- monoclinic Sr₃Na₂I₈ [C2/m, No. 12]: r2SCAN shear modulus 4 GPa, Young's modulus 10 GPa